{"formula": "beryllium peroxide (BeO2)", "sg": "Pa-3", "xc": "r²SCAN+D3(BJ)", "static ε_r": 14.5}
{"formula": "RbCuO", "sg": "I4/mmm", "xc": "r²SCAN+D3(BJ)-ATM", "static ε_r": 6.4}
{"formula": "α-rhombohedral elemental boron", "case": "under uniaxial strain of +2.25% in the [11-20] direction, other dimensions fixed", "xc": "DFT-r2SCAN", "static ε_r": 9.2, "experimental value": "unstrained B (phase not stated): static permittivity 13 (at 0.5 MHz)"}
{"formula": "Lu5TlWO12", "sg": "P1", "xc": "DFT-PBEsol", "static ε_r": 23.1}
{"formula": "MgV2S2O4", "sg": "C2/m", "xc": "DFT-PBEsol", "static ε_r": 13.9}
{"formula": "Na2AlGaTe4", "sg": "I-42m", "xc": "r²SCAN+D3(BJ)-ATM", "remark": "doubtful", "static ε_r": 15.2}
{"formula": "CdZn2Te3", "sg": "C2221", "xc": "DFT-PBEsol", "remark": "doubtful", "static ε_r": 11.8}
{"formula": "monoclinic Cu2SiS3", "sg": "Cc", "case": "biaxial ε_∥ = -1.5%, (001) plane", "xc": "DFT-r2SCAN", "static ε_r": 9.8}
{"formula": "HfZrGe2O8", "sg": "Cm", "case": "P = 20 GPa", "xc": "DFT-PBEsol", "static ε_r": 11.2}
{"formula": "YWN3", "sg": "R3c", "case": "-1% uniaxial strain along [11-20]", "xc": "DFT-r2SCAN", "static ε_r": 68.8}
{"formula": "Ir2SbAsSe2", "sg": "P21", "case": "under uniaxial strain of -2.25% in the [001] direction, other dimensions fixed", "xc": "DFT-r2SCAN", "static ε_r": 19.6}
{"formula": "BaSr2CaO4", "sg": "Cmmm", "case": "biaxial ε_∥ = -1.6%, (001) plane", "xc": "DFT-PBEsol", "static ε_r": 23.6}
{"formula": "BaGeAs2O8", "sg": "C2/m", "xc": "DFT-r2SCAN", "static ε_r": 10.0}
{"formula": "Na2PbHgCl6", "sg": "R3", "case": "-0.75% uniaxial deformation along [1-100]", "xc": "DFT-PBEsol", "static ε_r": 12.4}
{"formula": "BaSr3AsSbBr2", "sg": "Pm", "xc": "DFT-r2SCAN", "static ε_r": 12.4}
{"formula": "K2CdThS4", "sg": "P2/m", "xc": "DFT-PBEsol", "static ε_r": 14.7}